Calculated properties

## O<sub>9</sub>Si<sub>4</sub>Sn [C2]
MACE-MPA-0 (machine-learned potential) results
remark: without LO-TO splitting
highest phonon wavenumber at q = 0 (without LO–TO splitting): 1043 cm^-1